{"compound": "ordered BeZnS0.5Te1.5", "space_group": "P-4m2", "method": "DFT (PBEsol)", "Debye characteristic temperature from elastic data [K]": 290.4}
{"compound": "Ta5Pb", "space_group": "Cmmm", "method": "HSE06 hybrid DFT", "Debye characteristic temperature from elastic data [K]": 273.4}
{"compound": "InB4Sb5", "space_group": "Imm2", "method": "PET-OMAD-S (machine-learned potential)", "Debye characteristic temperature from elastic data [K]": 349.5}
{"compound": "K2LiBi", "space_group": "Cmcm", "method": "MACE-MPA-0 (machine-learned potential)", "Debye characteristic temperature from elastic data [K]": 141.3}